First-principles data

Crystal & Space group & Case & Functional & Remark & Result \\
\hline
Nb2W3C2N3 & P-6m2, No. 187 & (0001)-plane biaxial strain: +1% & MACE-MPA-0 (machine-learned potential) & - & average volume per atom 10.6 Å³/atom \\
MoTe2 & - & 2D form & WC & - & conduction band minimum below the vacuum level 3.73 eV \\
SnMgO2 & Imma, No. 74 & - & DFT-LDA & - & calculated bandgap energy 1.61 eV \\
SnSiGe2 & Pmm2 & - & PET-MAD-S 1.6 (machine-learned potential) & without LO-TO splitting & top zone-centre optical mode 358 cm⁻¹ \\
double perovskite Cs2NaScCl6 & Fm-3m, No. 225 & - & HSE & - & calculated lowest direct band-gap energy E_dir 5.639 eV \\
Mn2Te3 & R-3c, No. 167 & (0001)-plane biaxial strain: +1.6% & DFT-LDA & - & net spin moment 0.00 μB/atom \\
ZnTiIr2 & Fm-3m, No. 225 & - & r²SCAN & - & lowest zone-center optical phonon frequency (negative if imaginary) 170.2 cm⁻¹ \\
GeHfO3 & Amm2 & at 9 GPa & GGA-PBE & - & longest O–X distance (X = first-shell neighbor) 2.035 angstrom; (V − V0)/V0 -6.273 % \\
L10 CoPt & - & non-spin-polarized & GGA-PBEsol & - & average DOS within approximately ±0.4 eV of the Fermi level 2.099 states/eV per atom \\
Ge3Si3N8 & Pm & -1.5% biaxial strain in the (001) plane & SCAN & - & effective mass of electrons 0.37 m₀ \\
MgGeSi2O6 & R3, No. 146 & - & DFT-LDA & doubtful: it includes the strain energy of another functional's geometry & formation energy per atom -2.61 eV per atom \\
TiSi3C4 & P3m1, No. 156 & (0001)-plane biaxial strain: +1.6% & PET-MAD-S 1.6+D3(BJ) (machine-learned potential) & - & average volume per atom 11.2 Å³/atom \\
ScPb2NbO6 & Amm2, No. 38 & (100)-plane biaxial strain: +2% & GGA-PBE & - & strain energy per atom 3.678 meV/atom; mean biaxial stress (tension positive) 2.150 GPa \\
MgZn2O3 & P3m1 & - & SevenNet-l3i5 (machine-learned potential) & - & average volume per atom 12.4 Å³/atom \\
Li2TaSbN4 & C2/m, No. 12 & - & HSE06@PBE & - & calculated bandgap energy 1.78 eV \\
Zr5SiN8 & I-4, No. 82 & - & PET-OMat-S (machine-learned potential) & - & formation energy per atom -1.37 eV per atom \\